Formula  Space group  Method  Energy of formation [eV per atom]
Sr2SiGeH12  R-3m  HSE  -0.14